Calculated properties

HfSiO4 in non-crystalline form, reaction Hf-O + HBr → Hf-Br + H-O of one molecule with one Hf-O bond, one representative bond, d(Hf–O) = 2.02 Å, forming ∠Hf–O–Hf = 113° and 147°, attacked Hf bound to 6 O, leaving O to 3 Hf by PBE0-D3(BJ) on r2SCAN+rVV10 geometries (remark: a learned potential made the glass; the molecule splits at another bond first; the attacked bond doesn't fully break) → calculated Γ-point band gap of the product supercell 6.17 eV
(100)-oriented LiF surface, ligand transfer F* + Al(NMe2)3 → NMe2* + AlF(NMe2)2, which hands NMe2 to a top Li atom (originally bonded to 5 F), 1.18 nm² supercell by ωB97M-V//r2SCAN+rVV10 (remark: not checked against measurements; a surface atom is also pulled from its site; the product has a lower form) → reaction energy from the separated reactants to the separated products 2.75 eV, product desorption energy 2.00 eV
HfZrO4 (space group Pc, No. 7), Co replacing Hf, polar orthorhombic phase, Hf and Zr in alternate (001) planes, charge 0, spin 5/2, about C1 symmetry, nucleus: Zr with 7 O at 2.05 to 2.29 Å, 3.65 Å from the atom with the most spin by PBEsol on HSE06 geometries (remark: not checked against measurements; a lower, rearranged state exists) → quadrupolar coupling constant of ⁹¹Zr 20.5 MHz
pristine p(2×2)-reconstructed Si(100) with buckled dimers, N atom (bonded to 2 C and Ta, and to Si of the surface; one of 2 alike) of intact adsorbed Ta(NtBu)(NEt2)3, adsorbed at a surface density of 0.42 × 10¹⁴ per cm² by PBEsol ΔSCF on r2SCAN+rVV10 geometries (remark: its lab check passed, but had no case like this; at best metastable, as a reacted form is lower) → binding energy Eb of the nitrogen 1s level with respect to the vacuum level of the surface without adsorbates (calibrated to one measured line) 404.18 eV
alpha-Al2O3 (space group R-3c), Hf on Al's site next to a vacancy of O, in its lowest form at each charge by DD-r2SCAN (remark: not checked against measurements) → minimum principal component of the elastic dipole tensor, charge state +1, Fermi level at the valence band maximum (positive for expansion) 8.4 eV, second-largest principal value of the elastic dipole tensor Pij at q = +1 with the Fermi level at the valence band edge (positive sign for expansion) 10.5 eV, maximum principal elastic dipole, charge +1, EF − E_VBM = 0 (positive for expansion) 14.3 eV
reaction RuCp2(g) + 6 AlH3(N(CH3)3)(g) → RuAl6(s) + 6 N(CH3)3(g) + 5 C2H4(g) + 4 H2(g) by ωB97M-V with measured sublimation enthalpies and rev-vdW-DF2's formation energy of the solid (remark: this method missed its lab check) → reaction enthalpy at 298 K -1.14 eV
wurtzite GaN (space group P63mc), Mn on Ga's site next to a vacancy of Ga, in its lowest form at each charge by HSE06 (remark: the spin is unsure; not checked against measurements) → thermodynamic transition level ε(0/-1) relative to the valence band maximum at a hydrostatic volumetric strain of -1.5% 1.447 eV, thermodynamic transition level ε(0/-1) relative to the valence band maximum at a hydrostatic volumetric strain of +1.5% 1.466 eV, (0/-1) charge transition level above the VBM at -2% biaxial strain in the (001) plane 1.451 eV, (0/-1) charge transition level above the VBM at +2% biaxial strain in the (001) plane 1.332 eV, CTL (0/-1) from the valence band edge at -1% strain, [100] uniaxial loading, most favourable orientation 1.411 eV, CTL (0/-1) from the valence band edge at +1% strain, [100] uniaxial loading, most favourable orientation 1.406 eV
the gas-phase dissociative ionization e⁻ + ZrCl(NMe2)2 → ZrCl(NMe2) + NMe2⁺ (rearranged) + 2 e⁻ by B2GP-PLYP-D3(BJ)//ωB97X-D3(BJ) (remark: not checked against measurements; a ground state's spin is unsure) → 0 K thermochemical threshold energy 9.87 eV
NbAl3 (space group I4/mmm, No. 139), D022, uniaxial [100] tension under a fixed hydrostatic pressure of 8 GPa, all other stress components relaxed, stress and strain taken as increments from the hydrostatic state by r2SCAN (remark: past the first instability in r2SCAN) → strain perpendicular to both the pulling direction and [010] at 15% axial extension -0.1 %, strain perpendicular to both the pulling direction and [010] at 16.2% axial extension 0.3 %, strain perpendicular to both the pulling direction and [010] at 17.5% axial extension 5.7 %
the reaction (CH3)3CNH2* → (CH3)3CNH* + H* on Mo(110) precovered with 1.1 PhMe per nm², 1.75 nm² cell by rev-vdW-DF2 (remark: this method missed its lab check on clean surfaces' barriers; any barrier to entering the layer is left out) → energy of the activated complex relative to the reactant in the gas phase -0.57 eV
TaN (space group P-62m, No. 189), Ar bound to the Ta vacancy, minimum-energy site among the crystallographically distinct Ta positions by r2SCAN+rVV10 on rescaled r2SCAN geometries (remark: not checked against measurements; the small cell strains the interstitial, raising its energy; includes the vacancy's move to another kind of site) → common logarithm of the vacancy content per matrix atom that puts half of the Ar in Ar–vacancy complexes at 100 °C -100.2, common logarithm of the vacancy content per matrix atom that puts half of the Ar in Ar–vacancy complexes at 400 °C -55.9, common logarithm of the vacancy content per matrix atom that puts half of the Ar in Ar–vacancy complexes at 800 °C -35.4
zircon-type ZrSiO4, Si vacancy defect paired with F replacing O, charge 0, spin 1/2, about Cs symmetry, nucleus: Si with 4 O at 1.62 to 1.63 Å, 3.38 Å from the atom with the most spin by PBEsol on HSE06 geometries → net unpaired spin inside the atomic Voronoi polyhedron 0.000 electrons
GaP, Ga vacancy defect paired with Te replacing P, charge -1, spin 1/2, about Cs symmetry, nucleus: P with 3 Ga at 2.31 to 2.33 Å, 3.73 Å from the atom with the most spin, mean of 2 alike by DD-PBE0 on HSE06 geometries → net unpaired spin inside the atomic Voronoi polyhedron 0.041 electrons
(101) surface of α-cristobalite SiO2 with a single-silanol density of 4.9 nm⁻², C atom (bonded to 2 H, C and Al; C-C 1.54 Å, C-Al 1.97 Å) of intact adsorbed AlEt2Cl, adsorbed at a surface density of 0.61 × 10¹⁴ per cm² by PBEsol ΔSCF on r2SCAN+rVV10 geometries (remark: its lab check passed, but had no case like this) → binding energy Eb of the carbon 1s level with respect to the vacuum level of the surface without adsorbates (calibrated to one measured line) 289.07 eV
Al7BN8 (space group Cm, No. 8), Mg replacing B, atomically ordered alloy by DD-RSH-CAM → closest magnesium–nitrogen distance, charge state +1 1.99 angstrom, magnitude of the Mg displacement from its lattice site for defect charge +1 0.24 angstrom
gaseous WHEt5, name: pentaethylhydridotungsten by r2SCAN-D4//ωB97X-D3(BJ) (remark: not checked against measurements) → VIE 7.85 eV, adiabatic ionization energy (AIE) including structural rearrangement of the cation 5.46 eV, vertical electron affinity EA_v 0.25 eV, AEA (anion rearranges) 0.98 eV, VDE of the rearranged anion 1.45 eV
initially bare HfN(100), after adsorbing 29.4 F per nm², removal of one surface atom as NF3(g), 0.81 nm² cell by r2SCAN+rVV10 (remark: not checked against measurements; a rebuilt layer, which a real surface needn't reach; an upper bound; its electronic state is in doubt; the slab may be too thin) → lowest removal energy found among the sites, with any ligands supplied by the surface 14.15 eV
bare tetragonal SrTiO3(001), TiO2-ended, ordered monolayer of C6H6O (R-OH → RO* + H*, R = phenyl, H* on a surface anion), 2.2 molecules per square nanometre, with 2 in the computational cell by rev-vdW-DF2 → mean count of surface attachment bonds 1.5 per molecule, average O–Ti bond length (molecule–surface) 1.88 angstrom, adsorbate–surface C–Ti bond length 2.75 angstrom
SiH2Cl2* dissociating into SiHCl2* and H* on Ru/Si-terminated RuSi (CsCl type) (110) precovered with 2.1 trimethylenemethane per square nanometre, 0.97 nm² cell, tmm: trimethylenemethane by optB88-vdW//rev-vdW-DF2 (remark: not checked against measurements; the surface itself rearranges; the layer rearranges into a higher form than its reference, and a lower one may exist; an adsorbed state may be short-lived; it may split as it lands) → reaction energy with each species adsorbed separately -0.54 eV
the reactant complex of the gas-phase oxidative addition NiCl2 + GeH4 → NiH(GeH3)Cl2, triplet by PW6B95-D3(BJ)//ωB97X-D3(BJ) (remark: not checked against measurements) → enthalpy relative to the separated reactants at 298 K -26.4 kJ mol⁻¹
gas-phase dissociation NbO(OH)(OiPr)2 → NbO(OiPr)2 + OH by B2GP-PLYP-D3(BJ)//ωB97X-D3(BJ) (remark: not checked against measurements) → bond dissociation energy (BDE) at 0 K 5.16 eV
bare Pd(111), Si atom (in Cl3Si; bonded to 3 Cl, and to 3 Pd of the surface) of reacted Si2Cl6 (split into Cl3Si (on Pd), 2 × Cl (on Pd) and ClSi (on Pd)), coverage 0.95 per nm² by r2SCAN+rVV10 (remark: other products may be lower) → smallest bond length d(Si–Cl) 2.10 angstrom, max. Si-Cl bond distance 2.18 angstrom, closest Si–Pd contact distance to the surface 2.38 angstrom, maximum bond length r_max(Si–Pd_surf) 2.47 angstrom, z − z(top heavy atom of the adsorbate-free surface) 1.9 angstrom
baddeleyite (ZrO2), Ge replacing Zr, defect charge q = 0, n_def = 1 × 10^20 cm^-3, orientation-averaged by HSE06 (partly with r2SCAN force constants) + T-matrix and Boltzmann transport (remark: the same calculation in r2SCAN missed its lab check; the host's anharmonic force constants fit less well than usual) → κL at 200 K 13.7 W m⁻¹ K⁻¹, κL at 400 K 7.13 W m⁻¹ K⁻¹, κL at 600 K 5.07 W m⁻¹ K⁻¹
4H-SiC, Si vacancy defect paired with Mg replacing Si, first defect on the hexagonal (h) and second on the cubic (k) Si site, net magnetic moment 2 μB when the charge is -2 and 3 μB when it is -3 by HISS + one-dimensional multiphonon theory with HSE06 coupling (remark: the same atoms are lower as another defect; the spin is unsure; may be a broken-symmetry spin state; the pair isn't bound at some charges; other routes probably dominate; such values missed their lab check badly, and real capture can be far faster) → σn (direct multiphonon, 300 K, q = -2) 6.6e-24 cm²
gaseous TiEt4, name: tetraethyltitanium by binary-encounter-Bethe (BEB) theory on G0W0 levels//ωB97X-D3(BJ) (remark: not checked against measurements) → total electron-impact ionization cross section at 70 eV 30.1 Å², total electron-impact ionization cross section at 100 eV 29.0 Å², total electron-impact ionization cross section at 200 eV 22.7 Å², total electron-impact ionization cross section at 500 eV 13.2 Å², total electron-impact ionization cross section at 1000 eV 7.94 Å²
rutile GeO2, Ni replacing Ge, spin magnetic moments of 1 and 2 μB in charge states -1 and -2, respectively by HSE06 (remark: such barriers missed their lab check, and real ones can be far lower) → classical barrier to electron trapping by the defect in charge state -1, from configuration-coordinate curves 0.05 eV, activation barrier for capture of an electron at charge -1, Marcus model 0.06 eV, Eb (Marcus), hole capture, q = -2 0.30 eV
HfO2 on InGaZn4O7 (both amorphous), O atom (bonded to 2 Zn at 1.92 to 2.12 Å and 1 In at 2.12 Å; 5.1 Å from the defect's centre; 2.5 Å into the amorphous InGaZn4O7 from the interface) at N on O's site with added H (charge 0; 6.8 Å into the amorphous InGaZn4O7 from the interface) in a stack by HSE06 (remark: one small model of the interface) → q_IAO(O) in the ground state -1.10 e
atomic H on PtSi(011), Si termination, axis convention b < a < c, precovered by 7.6 Pt per nm², supercell area of 1.58 nm² by r2SCAN+rVV10//rev-vdW-DF2 (remark: the same calculation in rev-vdW-DF2 missed its lab check on clean surfaces; the surface itself rearranges; the layer rearranges into a lower form than its reference) → formation energy referenced to gas-phase H2 -0.75 eV, change in E_ads with respect to the pristine surface (positive = less strongly bound) 0.07 eV
beta-Si3N4, Re replacing Si, charge +2, spin 1/2, about Cs symmetry, nucleus: Si with 4 N at 1.70 to 1.78 Å, 3.03 Å from the atom with the most spin, mean of 2 alike by DD-PBE0 on HSE06 geometries → net unpaired spin inside the atomic Voronoi polyhedron 0.010 electrons
gaseous TaCl3(OiPr)2, name: trichlorodiisopropoxotantalum by binary-encounter-Bethe (BEB) theory on G0W0 levels//ωB97X-D3(BJ) (remark: not checked against measurements) → maximum total electron ionization cross section σ_max 35.2 Å², energy of the electron-impact ionisation cross-section maximum 74 eV
zinc blende Al0.67Sc0.33N with As on 8.33% of the anion sites, fully relaxed Al32Sc16N44As4 supercell, one special quasi-random structure by r2SCAN+rVV10 (remark: not checked against measurements) → a 4.623 angstrom
amorphous In-Ga-O with In:Ga = 1:2, O atom (bonded to 1 In and 2 Ga at 1.85 to 2.16 Å) (the higher in coupling of 2 such), melt-quench model no. 6, without defects by r2SCAN with semicore states (remark: such values missed their lab check; a learned potential made the glass) → oxygen-17 quadrupolar coupling C_Q 4.72 MHz